IrPdCuGa (F-43m) | DFT (PBEsol) | lowest optical phonon at the zone centre (negative if imaginary): 147.5 cm⁻¹